Simulation summary

Q: What does r2SCAN+rVV10 give for (Sr, Nb)-codoped t-HfO₂ (P42/nmc) with dopants on 6.25% and 12.5% of cation sites, respectively (zero stress, one Hf₂₆Nb₄Sr₂O₆₄ special quasirandom structure (SQS)) (remark: the tetragonal cell is distorted, and is tetragonal only on average)?
A: The V/N_cation is 34.12 Å3.

Task: estimate the ωB97M-V//ωB97X-D3(BJ) result for the gas-phase abstraction SiH(CH3)3 + Cl → Si(CH3)3 + HCl (remark: this method missed its lab check on activation energies; the saddle lies below the separated products).
Answer: enthalpy of activation at 298 K (doublet pathway, from separated reactants) -56.8 kJ mol⁻¹

Q: What does RPBE on rescaled r2SCAN geometries give for one boron atom introduced into the amorphous WN structure (single-cell result, rate-determining transition state of the easiest path percolating through the periodic cell, local environment N 1.46, W 2.07, W 2.15, W 2.39 Å, without zero-point energy) (remark: not checked against measurements; a most stable site has a host atom moved to another place, and a lower one may have been missed; an unconverged hop may be higher; for H in metallic glasses such barriers are mostly above the measured ones; a learned potential made the glass)?
A: The activation energy for diffusion is 3.21 eV.

Q: What does HSE06 hybrid DFT give for Al on Ga's site next to Zn on Ga's site in wurtzite GaN (P63mc) (charge 0, spin 1/2, about C1 symmetry, nucleus: Ga with 4 N at 1.93 to 1.96 Å, 1.95 Å from the atom with the most spin, the 2nd highest in isotropic coupling's size of 3 such) (remark: the isotropic part lacks core polarization)?
A: The principal value of A(⁶⁹Ga) closest to zero is -86.8 MHz, the intermediate-magnitude principal value of the ⁶⁹Ga hyperfine tensor is -91.2 MHz and the largest-magnitude principal value of the ⁶⁹Ga hyperfine tensor is -91.4 MHz.